First-principles data

amorphous In-Ga-Zn oxide (In:Ga:Zn = 5:1:6), O atom (bonded to 2 In and 2 Zn; 3.74 Å from the defect) at an O vacancy holding two H (charge +2; as one H on metal and a hydroxyl; the missing O was bonded to 2 In and 1 Ga; nearest metals Ga at 1.7 Å, In at 2.1 Å, Zn at 3.2 Å, In at 3.3 Å and Zn at 3.4 Å) by LAK on r2SCAN geometries (remark: such values missed their lab check; a learned potential made the glass) → ¹⁷O QCC (C_Q) 1.75 MHz
amorphous phase of In-Ga-Zn-O with 1:4:1 cation stoichiometry, O atom (bonded to 1 In and 2 Ga; 2.82 Å from the defect) at interstitial H (charge -1; as H on metal; nearest metals Ga at 1.6 Å, Zn at 2.5 Å, Ga at 2.7 Å, In at 2.9 Å and In at 3.3 Å) by r2SCAN (remark: such values missed their lab check; a learned potential made the glass; usually not the lowest form at this charge) → ¹⁷O QCC (C_Q) 5.41 MHz, η (EFG) 0.43